| Crystal | Space group | System | Functional | WF [eV] |
|---|---|---|---|---|
| Sr2Rh4Sn3Sb | P-4m2 | (100) surface, ending in SrRh2Sn2 over SrRh2SnSb | DFT (r2SCAN) | 3.81 |
| Nb₅Bi (130) surface | Cmmm, no. 65 | Nb termination above Nb and Nb₂Bi | DFT (r2SCAN) | 3.65 |
| BaPtAsO₆ (101̄0) surface | P312, no. 149 | a half layer of BaO₂ termination above As | DFT (r2SCAN) | 5.23 |
| CaCu5-type YFe5 | P6/mmm | (10-11) surface, ending in YFe2 over Fe | DFT (r2SCAN) | 3.41 |
| MnCo₃ (101̄1) surface | P6̄m2, no. 187 | Mn termination above Co | DFT (r2SCAN) | 4.10 |
| Ba₅In₂Bi (001) surface | I4/mcm, no. 140 | 2 Ba termination above BaIn₂ | DFT (r2SCAN) | 2.17 |
| Sc₂Mg₂PtAuZn₂ (001) surface | P4̄m2, no. 115 | a half layer of AuZn termination above ScMg | DFT (r2SCAN) | 4.00 |
| SrRhPdBi₂ (010) surface | P2₁/m, no. 11 | SrRhPdBi₂ termination above SrRhPdBi₂ | r²SCAN+rVV10 | 3.88 |
| La2Pd2In | P4/mbm | (110) surface, ending in half a plane of Pd over La2Pd2 | DFT (r2SCAN) | 3.56 |
| RbAuUSe₃ (011) surface | Cmcm, no. 63 | Au termination above Se | r²SCAN+rVV10 | 4.65 |
| Y₅ScIn₆ (011) surface | Immm, no. 71 | Y termination above In, Y and In | DFT (r2SCAN) | 3.01 |
| YbPdPb (112̄1) surface | P6̄2m, no. 189 | a half layer of Pd termination above 2 Pd | DFT (r2SCAN) | 3.62 |